Calculated properties

## α-cristobalite SiO2(101) surface with 4.9 single silanol groups/nm², reaction O-WF5* + glycol → O-WF4(OCH2CH2OH)* + HF (co-reactant's ligand exchange; following O-H* + WF6 → O-WF5* + HF; the grafted W is bonded to one O of the surface), 1.63 nm² cell
transition-state theory on r²SCAN+rVV10 results
remark: this method missed its lab check on barriers
log10 of the first-order rate constant in s⁻¹ for barrier crossing from the adsorbed state at 400 °C: 5.9